Crystal, Space group, System, Method, Result
tetragonal Ni5PtSe8, "I-4m2, no. 119", "neutral nickel vacancy (4-fold site), 28-atom cell", r²SCAN, density of states N(E) averaged over approximately EF ± 0.4 eV 0.530 states/eV per atom
orthorhombic Al6NiCu3, "Amm2, no. 38", -, OFR2, mean atomic volume 13.4 Å^3/atom
Ti2RhPtCu2Al2, P-4m2, "neutral Pt vacancy, 32-atom cell, from the pure elements", r²SCAN, E_form 3.36 eV
orthorhombic Al3Ca2 (100), "Fdd2, no. 43", 5.1 Å film, r²SCAN, work function 2.69 eV
trigonal Nb8CN3, "P-3m1, no. 164", "neutral carbon vacancy, 48-atom cell", optPBE-vdW, density of states N(E) averaged over approximately EF ± 0.4 eV 0.519 states/eV per atom
WB, C2/c, "Br substituting for B, 1 in 14", r²SCAN, substitution energy 9.39 eV
monoclinic TiHf4SSe9, "Cm, no. 8", "nanosheet, 2 layers", PET-OMAD-S+D3(BJ) (machine-learned potential), cleaving energy 0.77 J/m^2
orthorhombic Al5Sb3Se3, "Pmm2, no. 25", -, GGA-PBEsol, shear modulus (VRH average) 18.53 GPa; VRH Young's modulus 47.23 GPa; isotropic Poisson ratio (VRH) 0.274